Calculated properties

surface reaction MoO2I_ads → MoOI_ads + O_ads on single-crystal Mo(110)
functional: rev-vdW-DF2
remark: this method puts whole depositions too far uphill; a bond is so stretched that an adsorbate may be little more than its pieces
reaction energy (each species adsorbed separately): -0.40 eV

bare Ru(0001), reaction Hf(NEtMe)4 → Hf(NEtMe)3* + NEtMe* (Hf(NEtMe)4 = tetrakis(ethylmethylamido)hafnium) at a full inhibitor layer of bis(dimethylamino)dimethylsilane (bound by SiMe2(NMe2)2 → SiC6H17N2* + ½ H2; 1.9 per nm²), 1.57 nm² cell
functional: rev-vdW-DF2//r2SCAN+rVV10
remark: not checked against measurements; a product has no bond to the surface, and might desorb; other bonds change too; the inhibitors move aside, over an unknown barrier
reaction energy (from the separated reactants to the adsorbed products): 1.41 eV

CH3 + O → CH2 + OH reaction with all species adsorbed on Ir(211)
functional: r2SCAN+rVV10//rev-vdW-DF2
remark: not checked against measurements
reaction energy (each species adsorbed separately): -0.16 eV

clean TiN(100), reaction AlMe3 → AlMe2* + Me* (AlMe3 = trimethylaluminium), cell footprint 1.16 nm²
functional: optB88-vdW//r2SCAN+rVV10
remark: not checked against measurements
reaction energy (from the separated reactants to the adsorbed products): -0.78 eV